Simulation summary

clean GaN(10-10) surface, F atom (bonded to Xe, and to Ga of the surface) of intact adsorbed XeF2, adsorption density 1.01 nm⁻² by HSE06 ΔSCF on r2SCAN+rVV10 geometries (remark: its lab check passed, but had no case like this; at best metastable, as a reacted form is lower; less sure, as electrons probably drifted into a level that the hole pulls down) → core-level F 1s binding energy (from the vacuum level of the adsorbate-free surface, calibrated to one measured line) 689.74 eV
OH-terminated a-SiO2, 4.1 OH/nm², etch step (*O)3SiF + HF(g) + NH3(g) → (*O)2SiF2 + *OH + NH3(g) (HF breaking the Si-O back bond, with NH3 as the proton's relay), 1.45 nm² cell, Si site starting with one 1.59 Å bond to F and 1.60, 1.63 and 1.63 Å bonds to O by rev-vdW-DF2//r2SCAN+rVV10 (remark: not checked against measurements; a proton is already shared or passed in the adsorbed state; one patch of a glass that a learned potential made; one site of one small amorphous model; the reference surface relaxed to a lower form; the surface is metastable, as it has a lower form) → co-adsorption energy of both molecules before reaction (negative if bound) -1.68 eV
MgZnSe2 (P-4m2), Y on Mg's site, an ordered alloy, with the pure elements as reservoirs by r2SCAN+rVV10 with HSE06 band edges (remark: not checked against measurements) → formation energy with Fermi level in mid gap -0.92 eV, most stable charge with Fermi level in mid gap 1 e
copper (Fm-3m), solute Ga on the (111) surface, unreconstructed stepped (332) surface, 11.7 Å wide terraces, close-packed B steps with triangular microfacets, one step-edge Cu replaced by Ga every 7.6 Å along the edge by DFT-PBEsol → height above the unrelaxed step edge -0.03 Å, offset from the unrelaxed step edge towards the lower terrace -0.05 Å, shortest Ga-Cu distance 2.52 Å
bare bixbyite In2O3(111), ligand transfer O* + CF4 → O-CF3* + F*, which hands F to a top In atom (originally bonded to 5 O), 1.78 nm² cell by rev-vdW-DF2//r2SCAN+rVV10 (remark: not checked against measurements; the ligand ends on another atom) → reaction energy (from the separated reactants to the product) -1.69 eV
the gas-phase reaction TaCl5(NH3) → TaCl5 + NH3 by ωB97M-V//PBE0-D3(BJ) (remark: not checked against measurements) → Gibbs energy of reaction at 700 K and 1 bar 18 kJ/mol
clean GaAs(001)-β2(2×4), reaction Zn(C2H5)2(g) → ZnC2H5* + C2H5* (dissociative adsorption; ZnC2H5 goes to the As atom and C2H5 to the Ga atom) at a threefold atom at the trench's edge and the dimer atom that it bears (bare Ga and bare As), 2.55 nm² cell by r2SCAN+rVV10 → zero-point correction to the adsorption energy before reaction -0.02 eV, zero-point correction to the reaction energy (from the separated reactants to the product) 0.03 eV
La:ZrO2 in the antipolar Pbca phase, 12.5 cation% La, with compensating V_O on 3.12% of O sites, -2% biaxial strain relative to the polar phase's (111) plane, lowest-energy orientation for this phase, one Zr28La4O62 SQS cell by r2SCAN+rVV10 → volume per cation site 34.41 Å³, mean in-plane stress (positive if tensile) -5.9 GPa